Calculated properties

r2SCAN+rVV10 gives the band of the bend of OH bonded to Si (mixed with the Si-O stretch of OH bonded to Si; the lower in wavenumber of 2 such; one mode per cell) at the reacting site before the step O-HfCl3* + NH3 → O-HfCl2(NH2)* + HCl (earlier: HfCl4 binds at O-H and loses Cl as HCl) on α-cristobalite SiO2(101) with 4.9 single silanols per nm² (1.6 nm² cell) a relative contribution of the named vibration to the band of 70 %.